Relaxed structures from a DFT study of the aqueous equilibrium [Pb(H2O)6]²⁺ + Br⁻ ⇌ [PbBr(H2O)4]⁺ + 2 H2O

They can include metastable forms and fragments. Learned potentials proposed many of the starting structures.

A dissolved species (1 Br, 6 H, 3 O and 1 Pb atoms, charge +1, singlet), relaxed in B3LYP-D4 in a continuum of water:
11
pbc="F F F"
Pb 0.362 0.812 -0.943
Br 2.595 -0.852 -0.669
O 1.24 1.896 1.263
O -0.675 -1.201 -2.247
O -0.812 -0.521 0.828
H 0.567 2.467 1.671
H 1.474 1.255 1.953
H -1.636 -1.095 -2.346
H -0.566 -2.063 -1.811
H -1.754 -0.639 0.619
H -0.795 -0.059 1.683

A dissolved species (1 Br, 10 H, 5 O and 1 Pb atoms, charge +1, singlet), relaxed in B3LYP-D4 in a continuum of water:
17
pbc="F F F"
Pb 0.449 -0.091 0.229
Br -1.888 0.972 -0.949
O -1.373 -1.381 1.83
O 1.5 2.357 -0.071
O -0.256 -2.252 -1.27
O 1.438 0.425 -2.271
O -0.256 1.247 2.435
H 2.059 -0.266 -2.552
H -1.077 -2.045 -1.745
H 2.285 2.475 0.489
H -2.223 -1.511 1.38
H -0.923 0.621 2.768
H 1.849 2.231 -0.97
H 0.738 0.415 -2.944
H -0.747 2.066 2.259
H -0.496 -2.986 -0.681
H -1.079 -2.276 2.063

A dissolved species (1 Br, 4 H, 2 O and 1 Pb atoms, charge +1, singlet), relaxed in B3LYP-D4 in a continuum of water:
8
pbc="F F F"
Pb -0.167 1.042 -1.318
Br -2.762 0.802 -0.347
O 0.016 -1.427 -1.009
O 0.569 1.27 1.06
H -0.373 -1.767 -0.185
H 1.538 1.218 1.13
H 0.943 -1.721 -0.994
H 0.235 0.583 1.663

A dissolved species (1 Br, 8 H, 4 O and 1 Pb atoms, charge +1, singlet), relaxed in B3LYP-D4 in a continuum of water:
14
pbc="F F F"
Pb 0.717 -0.355 -1.029
Br 3.121 1.133 -0.388
O -0.388 1.868 -1.919
O 0.003 0.971 1.008
O 1.467 -1.977 0.88
O -1.708 -1.201 -0.12
H -1.179 1.674 -2.448
H -0.72 2.36 -1.15
H 0.79 1.322 1.46
H -0.434 0.4 1.661
H 0.698 -2.283 1.388
H 2.048 -1.559 1.537
H -2.063 -1.877 -0.72
H -2.353 -0.477 -0.159

A dissolved species with 12 outer waters (1 Br, 32 H, 16 O and 1 Pb atoms, charge +1, singlet), relaxed in B3LYP-D4 in a continuum of water:
50
pbc="F F F"
Pb 0.63 0.037 -1.153
Br 3.272 1.129 -0.077
O -0.248 2.529 -1.725
O -0.282 0.711 1.055
O 0.862 -2.174 0.067
O -1.943 -0.55 -1.399
H -1.112 2.328 -2.151
H -0.437 2.997 -0.881
H 0.375 0.667 1.8
H -1.074 0.167 1.295
H -0.02 -2.582 0.233
H 1.235 -2.039 0.974
H -1.985 -1.473 -1.751
H -2.235 0.075 -2.106
O -2.53 -0.77 1.204
H -3.37 -0.436 1.552
H -2.549 -0.627 0.224
O 0.907 3.555 3.255
H 0.327 3.737 4.01
H 0.323 3.619 2.464
O -0.414 0.858 -5.029
H 0.322 1.429 -4.696
H -0.555 1.132 -5.948
O 1.887 -1.889 2.61
H 1.702 -0.972 2.89
H 2.834 -1.88 2.328
O -1.546 -3.342 0.868
H -1.043 -3.646 1.662
H -1.987 -2.505 1.136
O -2.32 1.443 -3.2
H -3.135 1.81 -3.573
H -1.72 1.247 -3.967
O 1.518 2.408 -3.826
H 0.973 2.629 -3.037
H 1.694 3.254 -4.263
O 4.415 -1.615 1.555
H 4.181 -0.855 0.981
H 4.643 -2.328 0.938
O 1.695 0.952 2.873
H 2.354 1.087 2.161
H 1.434 1.868 3.143
O 0.116 -4.003 2.964
H -0.252 -3.979 3.86
H 0.765 -3.263 2.931
O -0.647 3.393 0.907
H -0.65 2.409 1.019
H -1.559 3.676 1.071
O -1.942 -3.238 -1.9
H -1.747 -3.442 -0.959
H -1.161 -3.539 -2.389

A dissolved species with 12 outer waters (1 Br, 30 H, 15 O and 1 Pb atoms, charge +1, singlet), relaxed in B3LYP-D4 in a continuum of water:
47
pbc="F F F"
Pb 1.262 2.178 -0.43
Br 3.619 0.66 -0.655
O 1.72 2.381 2.161
O 0.564 0.897 -2.524
O -0.007 0.355 0.634
H 2.253 3.2 2.314
H 2.222 1.63 2.573
H -0.403 1.023 -2.673
H 0.654 -0.077 -2.374
H -0.71 -0.072 0.057
H -0.483 0.799 1.376
O -2.315 -0.643 -5.096
H -1.599 -1.315 -4.954
H -3.133 -1.158 -5.174
O 2.115 -3.106 -0.381
H 1.909 -2.638 0.464
H 1.861 -4.029 -0.227
O -1.856 -0.851 -0.815
H -2.575 -0.997 -0.151
H -2.172 -0.205 -1.487
O 0.407 -1.811 -2.088
H -0.415 -1.679 -1.568
H 1.027 -2.31 -1.5
O -2.178 0.91 -2.889
H -2.306 0.381 -3.722
H -2.746 1.691 -2.971
O 2.95 0.223 3.267
H 2.444 -0.503 2.828
H 2.734 0.148 4.209
O -0.84 1.805 2.823
H 0.075 2.167 2.713
H -1.446 2.539 2.642
O -3.573 -1.288 1.253
H -3.014 -1.057 2.037
H -4.345 -0.705 1.314
O 1.445 -1.607 1.846
H 0.839 -2.103 2.418
H 0.881 -0.921 1.404
O -1.952 -0.692 3.408
H -1.522 0.179 3.267
H -1.22 -1.328 3.432
O -0.311 -2.446 -4.635
H 0.453 -2.27 -5.205
H 0.008 -2.266 -3.714
O 3.211 4.655 2.503
H 3.793 4.793 1.738
H 2.675 5.463 2.548

A dissolved species with 12 outer waters (1 Br, 34 H, 17 O and 1 Pb atoms, charge +1, singlet), relaxed in B3LYP-D4 in a continuum of water:
53
pbc="F F F"
Pb 0.122 -0.43 0.375
Br 1.817 -0.036 2.722
O -0.571 -2.842 1.086
O 2.111 -1.648 -0.729
O -1.954 0.194 1.966
O 2.935 0.086 -2.642
O 0.401 2.072 -0.739
H -1.227 -2.747 1.825
H -1.087 -3.07 0.276
H 2.453 -1.048 -1.444
H 1.785 -2.456 -1.188
H -1.676 0.931 2.568
H -2.555 0.562 1.276
H 2.039 0.359 -2.937
H 3.273 0.84 -2.104
H 1.124 2.509 -0.253
H -0.418 2.59 -0.539
O -1.514 -3.177 -1.467
H -0.63 -3.541 -1.722
H -2.166 -3.829 -1.766
O -3.28 1.008 -0.28
H -2.854 0.43 -0.97
H -4.235 0.957 -0.432
O -0.217 4.052 2.003
H -0.846 3.867 1.273
H 0.647 3.732 1.674
O 1.064 -4.011 -1.733
H 1.212 -4.482 -0.873
H 1.477 -4.554 -2.42
O -2.284 -2.241 3.093
H -2.306 -1.314 2.747
H -3.191 -2.571 3.01
O 1.237 -4.894 0.838
H 2.087 -4.662 1.242
H 0.624 -4.161 1.087
O -2.048 -0.517 -2.137
H -1.238 -0.12 -2.529
H -1.831 -1.456 -1.94
O 2.354 2.909 1.159
H 2.341 2.116 1.737
H 2.952 3.539 1.593
O -0.837 1.98 3.685
H -0.623 2.774 3.132
H -0.009 1.463 3.679
O 0.251 0.792 -3.103
H 0.327 1.385 -2.314
H 0.062 1.375 -3.854
O 3.984 2.088 -1.041
H 3.419 2.377 -0.292
H 4.195 2.903 -1.521
O -1.924 3.351 -0.12
H -2.521 2.564 -0.198
H -2.25 4.002 -0.759
